First-principles data

With r²SCAN with HSE06's shift, we obtain for amorphous Si83Al17 oxynitride with 61% N (remark: a learned potential made the glass) a calculated optical band gap Eg from the Tauc plot of 5.00 eV and a RI at 633 nm of 1.842.
Calculations on melt-quenched amorphous zirconium hafnium niobium aluminum oxide (Hf/(Zr+Hf+Nb+Al) = 0.26, Nb/(Zr+Hf+Nb+Al) = 0.23, Al/(Zr+Hf+Nb+Al) = 0.15) with r2SCAN (remark: a learned potential made the glass) yield a low-frequency dielectric constant of 19.0.
With r²SCAN+rVV10, we obtain for amorphous As29Ge22Se49 (remark: a learned potential made the glass) a mass density (ρ) of 4.451 g/cm³, an elastic modulus (E) of 19.6 GPa, a mean coordination number of 2.72, an avg. bond length of 2.423 Å and an energy of formation from the elements of -0.0894 eV/atom.
Calculations on melt-quenched amorphous SiYON (23.5 at.% Si, 15.1 at.% Y, 44.8 at.% O and 16.6 at.% N) with r²SCAN with HSE06's shift (remark: a learned potential made the glass) yield a calculated optical band gap Eg from the Tauc plot of 4.88 eV and a RI at 633 nm of 1.847.
With r²SCAN+rVV10, we obtain for melt-quenched amorphous aluminum hafnium silicon oxide (Hf/(Al+Hf+Si) = 0.34, Si/(Al+Hf+Si) = 0.05) (remark: a learned potential made the glass) a mass density (ρ) of 5.732 g/cm³, an elastic modulus (E) of 148 GPa, a mean number of nearest neighbours around a cation of 5.16, an avg. bond length of 1.925 Å and an energy of formation from the elements of -3.39 eV/atom.
With r2SCAN, we obtain for melt-quenched amorphous hafnium zirconium scandium oxide (Zr/(Hf+Zr+Sc) = 0.37, Sc/(Hf+Zr+Sc) = 0.18) (remark: a learned potential made the glass) a low-frequency dielectric constant of 24.0.
With r²SCAN+rVV10, we obtain for melt-quenched amorphous SiAlON (32.3 at.% Si, 8.6 at.% Al, 22.5 at.% O and 36.7 at.% N) (remark: a learned potential made the glass) a mass density (ρ) of 2.887 g/cm³, an elastic modulus (E) of 184 GPa, a mean number of nearest neighbours around a cation of 4.06, an avg. bond length of 1.739 Å and an energy of formation from the elements of -1.75 eV/atom.
Calculations on amorphous Ta94Hf6 oxide with r²SCAN+rVV10 (remark: a learned potential made the glass) yield a mass density (ρ) of 7.546 g/cm³, an elastic modulus (E) of 96.8 GPa, a mean number of nearest neighbours around a cation of 5.72, an avg. bond length of 1.972 Å and an energy of formation from the elements of -3.05 eV/atom.
With r²SCAN with HSE06's shift, we obtain for melt-quenched amorphous S-As-In (22 at.% As and 17 at.% In, balance S) (remark: a learned potential made the glass) a RI at 1550 nm of 2.506.
With r²SCAN+rVV10, we obtain for melt-quenched amorphous tantalum silicon oxide (Ta0.91Si0.09O2.455) (remark: a learned potential made the glass) a mass density (ρ) of 6.945 g/cm³, an elastic modulus (E) of 88.5 GPa, a mean number of nearest neighbours around a cation of 5.41, an avg. bond length of 1.926 Å and an energy of formation from the elements of -3.01 eV/atom.
With r2SCAN, we obtain for melt-quenched amorphous hafnium yttrium oxide (Hf0.87Y0.13O1.935) (remark: a learned potential made the glass) a low-frequency dielectric constant of 19.8.
With r2SCAN, we obtain for melt-quenched amorphous lead hafnium aluminum oxide (Hf/(Pb+Hf+Al) = 0.3, Al/(Pb+Hf+Al) = 0.24) (remark: a learned potential made the glass) a low-frequency dielectric constant of 18.2.
Calculations on melt-quenched amorphous La-Al-O (cation ratio La:Al = 88:12) with r2SCAN (remark: a learned potential made the glass) yield a low-frequency dielectric constant of 24.4.
Calculations on amorphous In43Zn30Sn14Ga13 oxide with r²SCAN with HSE06's shift (remark: a learned potential made the glass) yield a RI at 633 nm of 2.069.
With r2SCAN, we obtain for melt-quenched amorphous indium magnesium gallium tin oxide (Mg/(In+Mg+Ga+Sn) = 0.22, Ga/(In+Mg+Ga+Sn) = 0.1, Sn/(In+Mg+Ga+Sn) = 0.1) (remark: a learned potential made the glass) a low-frequency dielectric constant of 14.6.
Calculations on melt-quenched amorphous silicon boron lithium oxide (B/(Si+B+Li) = 0.25, Li/(Si+B+Li) = 0.09) with r²SCAN with HSE06's shift (remark: a learned potential made the glass) yield a calculated optical band gap Eg from the Tauc plot of 7.66 eV and a RI at 633 nm of 1.486.
Calculations on amorphous B61Si26Li13 oxide with r²SCAN+rVV10 (remark: a learned potential made the glass) yield a mass density (ρ) of 2.014 g/cm³, an elastic modulus (E) of 36.3 GPa, a mean number of nearest neighbours around a cation of 3.43, an avg. bond length of 1.540 Å and an energy of formation from the elements of -2.64 eV/atom.
With r²SCAN with HSE06's shift, we obtain for melt-quenched amorphous hafnium titanium silicon tantalum oxide (Ti/(Hf+Ti+Si+Ta) = 0.25, Si/(Hf+Ti+Si+Ta) = 0.12, Ta/(Hf+Ti+Si+Ta) = 0.12) (remark: a learned potential made the glass) a calculated optical band gap Eg from the Tauc plot of 4.49 eV and a RI at 633 nm of 2.064.
Calculations on melt-quenched amorphous tin zinc indium hafnium oxide (Zn/(Sn+Zn+In+Hf) = 0.24, In/(Sn+Zn+In+Hf) = 0.11, Hf/(Sn+Zn+In+Hf) = 0.08) with r2SCAN (remark: a learned potential made the glass) yield a low-frequency dielectric constant of 14.1.
With r²SCAN with HSE06's shift, we obtain for amorphous Al69Li24Si7 oxide (remark: a learned potential made the glass) a calculated optical band gap Eg from the Tauc plot of 5.71 eV and a RI at 633 nm of 1.621.
Calculations on melt-quenched amorphous aluminum silicon oxide (Al0.87Si0.13O1.565) with r2SCAN (remark: a learned potential made the glass) yield a low-frequency dielectric constant of 7.79.
With r2SCAN, we obtain for amorphous W62Ni38 (remark: a learned potential made the glass) a mass density (ρ) of 16.09 g/cm³, a mean coordination number of 12.5, an avg. bond length of 2.722 Å and an energy of formation from the elements of 0.256 eV/atom.
Calculations on melt-quenched amorphous gallium tin zinc aluminum oxide (Sn/(Ga+Sn+Zn+Al) = 0.42, Zn/(Ga+Sn+Zn+Al) = 0.09, Al/(Ga+Sn+Zn+Al) = 0.06) with r²SCAN+rVV10 (remark: a learned potential made the glass) yield a mass density (ρ) of 5.784 g/cm³, an elastic modulus (E) of 119 GPa, a mean number of nearest neighbours around a cation of 5.11, an avg. bond length of 1.980 Å and an energy of formation from the elements of -1.92 eV/atom.
With r²SCAN+rVV10, we obtain for melt-quenched amorphous silicon boron titanium oxide (B/(Si+B+Ti) = 0.29, Ti/(Si+B+Ti) = 0.18) (remark: a learned potential made the glass) a mass density (ρ) of 2.280 g/cm³, an elastic modulus (E) of 47.1 GPa, a mean number of nearest neighbours around a cation of 3.80, an avg. bond length of 1.607 Å and an energy of formation from the elements of -2.89 eV/atom.